Simulation summary

Task: estimate the HSE06 hybrid DFT result for Y on La's site in hexagonal La2O3 in P-3m1 (charge +1, spin 1/2, about C1 symmetry, nucleus: La with 7 O at 2.32 to 2.80 Å, 2.8 Å from the atom with the most spin) (remark: the isotropic part lacks core polarization).
Answer: isotropic part of the ¹³⁹La hyperfine tensor -18.0 MHz and ¹³⁹La dipolar hyperfine term A$_{dip}$ (A∥ = A$_{iso}$ + 2A_dip) 0.86 MHz